Simulation summary

formula	space group	case	functional	remark	result
CH2CHCH2 loss from Ir(CH2CHCH2)(CO)3* to give Ir(CO)3* and CH2CHCH2* on Ir(111) with a pre-existing adlayer of 3.1 CH2CHCH2 per nm²	-	1.61 nm² cell	harmonic transition-state theory on rev-vdW-DF2	this method missed its lab check on clean surfaces' barriers; the barrier may be far too high, as the path may not begin at the reactant's lowest pose; may be too fast, as any rise to the separated fragments isn't counted	log10 γ (reaction probability per gas-phase collision with the surface, no blocking by the layer, 300 °C) 0.0
rutile SnO2	P42/mnm	Mn_Sn, charge -1, spin 2, about C2h symmetry	PBEsol on HSE06 geometries	-	summed spin population Σρ(Mn) 3.57 electrons; summed spin population Σρ(O) 0.33 electrons; summed spin population Σρ(Sn) 0.10 electrons
rearranged form of bare monoclinic HfO2(001), then modified (O replaced by S: 0.9 per nm²)	-	recoil ejection of Hf from the surface, kick along the outward normal to the Hf atom, which has 5 Hf-O and 1 Hf-S bonds to the surface and lies 0.88 Å below the highest atom, 1.06 nm² cell at 0 K, one trajectory after a recoil of 15.38 eV, the departing fragment being the kicked atoms with any ligands that hung on them, less any that have broken away	r2SCAN molecular dynamics	may be off, as the trajectory didn't conserve energy well	F_max, restoring force on the departing fragment 7.16 eV/Å; upward displacement of the departing fragment at the peak retarding force 2.58 Å
the reactant complex of the gas-phase protolysis Al(CH3)2(OH) + H2O → Al(CH3)(OH)2 + CH4	-	singlet	PW6B95-D3(BJ)//ωB97X-D3(BJ)	not checked against measurements	enthalpy at 298 K with respect to the infinitely separated reactants -70.5 kJ/mol
a free-standing (101) film of 6 cation layers cut from tetragonal (P42/nmc) Hf0.5Zr0.5O2	-	indexed on a 3.6 × 3.6 × 5.2 Å cell, Hf and Zr in alternate planes, with 2 H2O taken up on each face, doped with 2 Y for Hf and 1 O vacancy per 45 Å² cell, dopants in the second cation layer at the face with the higher vacuum level before doping	LDA on r2SCAN+rVV10 geometries	not checked against measurements; sensitive to the arrangement of H	vacuum-level step of the doped film minus that of the undoped film (each as the originally higher-level face minus the other) 0.42 eV
4H-SiC	-	nearest-neighbor N_C–N_i pair, on the quasi-cubic site of C, net spin 1 μB at charge +1 and 0 μB at charge 0, in a metastable form at charge 0	r2SCAN meta-GGA	it has rearranged away from the named sites; the carrier changes its orbital on the way; from an extrapolated curve; such barriers missed their lab check, and real ones can be far lower	classical thermal barrier for hole capture from the 1D configuration-coordinate model, starting charge state 0 0.00 eV
a-In–Ga–Zn–O with cation ratio In:Ga:Zn = 5:1:3	-	In atom (bonded to 5 O and 1 H; to 5 O without the defect; 1.90 Å from the defect) at interstitial H (charge -1; as H on metal; nearest metals In at 1.8 Å, In at 1.9 Å, Zn at 2.7 Å, Zn at 3.4 Å and In at 3.4 Å)	r2SCAN meta-GGA	not checked against measurements; a learned potential made the glass; usually not the lowest form at this charge; includes a lasting rearrangement of the glass; without the cell's charged background, about 0.2 eV higher per unit of positive charge; with the core hole its sign may differ	In 1s binding energy shift in the initial-state approximation, relative to the In mean in the pristine film 0.00 eV; ΔEB(In 1s, initial state) with respect to the same site in the defect-free cell -0.08 eV
SiO2/GaN system (polar GaN orientations)	-	N atom (bonded to 4 Ga at 1.86 to 1.99 Å; 3.1 Å from the defect's centre; 1.4 Å into the GaN from the interface at the Ga face (0001) of GaN) at an N vacancy (charge +3; 3.9 Å into the GaN from the interface at the Ga face (0001) of GaN) in a stack	r2SCAN ΔSCF on HSE06 geometries	atoms' shifts narrowly missed their lab check; one small model of the interface; an unsure alignment	N 1s BE shift vs. the same atom without the defect 1.45 eV
gaseous AuCl(CNMe)	-	name: chloro(methyl isocyanide)gold	binary-encounter-Bethe (BEB) theory on G0W0 levels//ωB97X-D3(BJ)	not checked against measurements	total ionisation cross section σ_ion for 10 eV electrons 0.154 Å²; total ionisation cross section σ_ion for 12 eV electrons 1.13 Å²; total ionisation cross section σ_ion for 15 eV electrons 3.36 Å²; total ionisation cross section σ_ion for 20 eV electrons 6.93 Å²; total ionisation cross section σ_ion for 30 eV electrons 12.0 Å²; total ionisation cross section σ_ion for 50 eV electrons 16.1 Å²
reaction of 1,3-cyclohexadiene (chd*) to cyclo[CH2CHCHCHCHCH]* + H* on CO-covered Mo(110) with 10.7 CO per nm²	-	1.12 nm² cell, chd: 1,3-cyclohexadiene	harmonic transition-state theory on optB88-vdW//rev-vdW-DF2	the same calculation in rev-vdW-DF2 missed its lab check on clean surfaces' barriers; may be too fast, as any rise to the separated fragments isn't counted	base-10 logarithm of the forward reaction rate constant in s⁻¹ at 200 °C -0.9; base-10 logarithm of the forward reaction rate constant in s⁻¹ at 300 °C 0.9; base-10 logarithm of the forward reaction rate constant in s⁻¹ at 400 °C 2.3
clean Ge(100)-p(2×2) with buckled dimers	-	intact adsorbed MoOCl4, coverage 0.78 per nm²	r2SCAN on r2SCAN+rVV10 geometries	at best metastable, as a reacted form is lower	ΔE_vac (adsorbate-covered minus adsorbate-free surface) 0.40 eV
bixbyite In2O3	Ia-3	N_O, net spin 0 μB at charge +1 and 1 μB at charge 0	r2SCAN meta-GGA	one charge is never the lowest (negative U); one vibration describes it poorly; the host also self-traps holes; such barriers missed their lab check, and real ones can be far lower	classical thermal barrier for hole capture from the 1D configuration-coordinate model, starting charge state 0 0.41 eV
2×1-reconstructed (100) face of silicon with one hydrogen atom chemisorbed on every dimer atom	-	gain peak (mostly the symmetric C-H stretch of CH3 bonded to C) in the infrared difference spectrum (after less before, reacting groups only, field normal to the surface, 20 cm-1 line width) of the step Si-H* + Ir(acac)3 → Si-Ir(acac)2* + Hacac, 1.2 nm² cell	r2SCAN+rVV10	the product may have lower forms	harmonic vibrational frequency 3019 cm^-1
the reaction OH* → H* + O* on Si/Ti-terminated Ti5Si3(0001)	-	-	harmonic transition-state theory on optB88-vdW//rev-vdW-DF2	the same calculation in rev-vdW-DF2 missed its lab check on barriers; the program warned about an electronic state; an adsorbed atom has sunk below the surface	base-10 logarithm of the per-site reverse rate constant in s⁻¹ at 300 °C and unit coverages -13.4
a-SiO2 with 4.1 F atoms/nm²	-	etch step (*O)SiF3 + COF2(g) → *OCOF + SiF4(g) (COF2 breaking the last Si-O back bond; once the site has reacted with 2 HF), at the Si that starts bonded to F at 1.56, F at 1.57, F at 1.57 and O at 1.60 Å, whose 1.60 Å bond breaks, 1.45 nm² cell	r2SCAN+rVV10	this method missed its lab check on barriers; one patch of a glass that a learned potential made; one site of one small amorphous model; the surface is metastable, as it has a lower form	activation energy from the adsorbed state 2.15 eV; transition-state energy relative to the separated reactants 1.79 eV; reverse barrier height measured from the adsorbed product state 2.10 eV
Mo(110)/m-HfO2(010)/Mo(110) stack with 5.6 extra O atoms per nm²	-	Hf atom (bonded to 7 O at 1.97 to 2.34 Å; bonded to the added O; 2.8 Å into the monoclinic HfO2(010) from the electrode's outer plane) at interstitial O (3.8 Å into the monoclinic HfO2(010) from the electrode's outer plane) in a stack	LAK ΔSCF on r2SCAN geometries	atoms' shifts narrowly missed their lab check; one small model of the interface; includes a wider rearrangement of the stack; atoms move off their sites; without the defect, a final state screened by an electron from the metal, up to 1 eV under the poorly screened one; a final state screened by an electron from the metal, up to 1 eV under the poorly screened one; the frozen core made Hf's shifts 21% too large in test molecules	Hf 4f BE shift vs. the same atom without the defect 0.18 eV
reaction Ti(N(CH3)2)2Cl2* → Ti(CH3NCH2)(N(CH3)2)Cl2* + H* on Si-terminated C54-TiSi2(111) precovered with 17.6 Ti per nm²	-	1.36 nm² cell	rev-vdW-DF2	this method missed its lab check on clean surfaces' barriers	transition-state energy referenced to the vapor-phase reactant -4.20 eV; TS energy shift, covered minus clean surface, gas-referenced -3.69 eV
amorphous oxide of Ga and Zn in the atomic ratio 5:1	-	Ga atom (bonded to 5 O; 3.39 Å from the defect) at an O vacancy with two H 2.7 and 4.2 Å away (charge +2; as one H on metal and a hydroxyl; the missing O was bonded to 3 Ga; the metals nearest to the vacant site are Ga at 2.0 Å, Ga at 2.1 Å, Ga at 2.4 Å, Ga at 2.8 Å and Ga at 3.4 Å)	HSE06 on r2SCAN geometries	such values missed their lab check; a learned potential made the glass	NQCC C_Q for Ga-71 -14.2 MHz
a-In–Ga–Zn–O with cation ratio In:Ga:Zn = 1:1:4	-	Zn atom (bonded to 4 O; 3.37 Å from the defect) at an O vacancy (charge 0; the missing O was bonded to 3 Zn; nearest metals Zn at 1.6 Å, Zn at 1.7 Å, Zn at 2.1 Å, Zn at 3.0 Å and Zn at 3.0 Å)	r2SCAN meta-GGA	such values missed their lab check; a learned potential made the glass	C_Q(⁶⁷Zn) -16.1 MHz; electric-field-gradient (EFG) asymmetry η 0.32
GaAs(110) (clean surface)	-	surface Ga atom (bonded to 3 As, and to N of the adsorbate; 0.2 Å below the adsorbate-free surface's top heavy atom) beside intact adsorbed SiMe3(NHSiMe3), coverage 0.74 per nm²	r2SCAN on r2SCAN+rVV10 geometries	-	Q_Bader of Ga (ground state) 0.82 e; q_Bader(Ga) with the core hole (hole charge included) 0.77 e
gas-phase dissociation TeH(OtBu) → Te(OtBu) + H	-	-	CCSD(T)//ωB97X-D3(BJ)	not checked against measurements	bond dissociation energy at 0 K 2.61 eV
gas-phase proton-transfer reaction RhCl2F + HF → RhClF2 + HCl	-	-	r2SCAN-D4//ωB97X-D3(BJ)	the same calculation in ωB97M-V missed its lab check on transition metals' reaction enthalpies	ΔHr(T = 298 K) 49.2 kJ/mol
aqueous-phase [Cu(NH3)(H2O)5]3+	-	octahedral, triplet	B3LYP-D4/C-PCM with no outer waters	-	largest harmonic wavenumber 3784 cm^-1
Pd2Si	P-62m	interstitial boron (B_i) diffusion, in the fastest direction, nearly isotropic, under 1 bar each of B2H6 and H2, as if the solution stayed dilute and no compound formed	r2SCAN + harmonic transition-state theory	not checked against measurements; beyond the dilute limit, so only a formal value	log₁₀ of the permeability Φ (atoms m⁻¹ s⁻¹) at 400 °C 11.4; log₁₀ of the permeability Φ (atoms m⁻¹ s⁻¹) at 800 °C 17.7
Al(C2H5)2F adsorbed on Al-terminated NiAl(100)	-	-	rev-vdW-DF2	this method missed its lab check on binding energies; some starts fell apart, so it may be short-lived	free energy of adsorption with harmonic vibrational contributions at 200 °C and 10 Pa -0.69 eV; free energy of adsorption with harmonic vibrational contributions at 300 °C and 10 Pa -0.40 eV; free energy of adsorption with harmonic vibrational contributions at 400 °C and 10 Pa -0.11 eV
monoclinic Ga2O3	-	nearest-neighbor Be_Ga–Fe_Ga pair, charge +1, at a 4-fold site of Ga and a 6-fold site of Ga, C1 symmetry, atom: the defect's Be, with 3 O as neighbours	r2SCAN meta-GGA	-	largest principal self-force constant with all other atoms frozen 21.6 eV/Å²; on-site IFC (intermediate axis, other atoms fixed) 18.2 eV/Å²; minimum principal value of the onsite force-constant tensor Φii (all other atoms clamped) 5.23 eV/Å²
bare cubic TaN(100), distorted	-	C atom (bonded to N and 2 C; one of 2 alike) of intact adsorbed benzotriazole, coverage 0.65 per nm²	PBEsol ΔSCF on r2SCAN+rVV10 geometries	not checked against measurements; the thin slab distorts; the surface is metastable, as it has a lower form; the slab is probably too thin, so it may be 0.4 eV off	core-level C 1s binding-energy shift (relative to C bonded to N and 2 C in gaseous benzotriazole, a mean over 2 such atoms, after adding the adsorbate-free surface's work function) -2.27 eV
wurtzite (B4) ZnO with a bare (10-10) surface	-	adsorbed product of the step TiCl3* → TiCl2* + Cl* (earlier: TiCl4 dissociates at its bond to Cl), coverage 0.75 per nm²	r2SCAN on r2SCAN+rVV10 geometries	the product may have lower forms	ΔE_vac (adsorbate-covered minus adsorbate-free surface) 0.43 eV
baddeleyite (ZrO2)	-	nearest-neighbor Si_Zr–Y_Zr pair, charge 0, spin 1/2, about C1 symmetry, nucleus: Zr with 7 O at 2.05 to 2.22 Å, 2.19 Å from the atom with the most spin	PBEsol on HSE06 geometries	a lower, rearranged state exists; the sign means little, as η is near 1	⁹¹Zr nuclear quadrupole coupling constant (NQCC) -29.7 MHz
HfO2/SiO2 on Si(001)	-	O atom (bonded to 1 Si at 1.66 Å and 2 Hf at 2.14 to 2.44 Å; 1.7 Å from the defect's centre; 0.4 Å into the amorphous HfO2 from the SiO2/HfO2 interface nearest the channel's upper face) at an O vacancy (charge 0; 0.1 Å into the amorphous HfO2 from the SiO2/HfO2 interface nearest the channel's upper face) in a stack	r2SCAN ΔSCF on HSE06 geometries	atoms' shifts narrowly missed their lab check; one small model of the interface; includes a wider rearrangement of the stack; atoms move off their sites; a final state kept from drawing electrons into an empty level; includes this model's interface dipole	O 1s CLS vs. the average BE in the interior of the defect-free a-SiO2 layer atop the channel -1.14 eV
gaseous SnCl4(py)	-	name: tetrachloro(pyridine)tin	G0W0@ωB97X-D3(BJ)//ωB97X-D3(BJ)	not checked against measurements	electron binding energy of occupied level 20, numbered downward from the highest with degenerate levels taken together 24.6 eV; electron binding energy of occupied level 21, numbered downward from the highest with degenerate levels taken together 24.8 eV; electron binding energy of occupied level 22, numbered downward from the highest with degenerate levels taken together 25.3 eV; electron binding energy of occupied level 23, numbered downward from the highest with degenerate levels taken together 25.4 eV; electron binding energy of occupied level 24, numbered downward from the highest with degenerate levels taken together 26.4 eV; electron binding energy of occupied level 25, numbered downward from the highest with degenerate levels taken together 30.5 eV
Ni-for-W substitution at the (114)[1-10] symmetric tilt grain boundary in WSi2 with the C11b structure	-	substituting for W 2.5 Å from the boundary plane, one solute atom per 0.82 nm²	r2SCAN meta-GGA	not checked against measurements	solute binding energy relative to a substitutional site in bulk WSi2, negative if bound -0.53 eV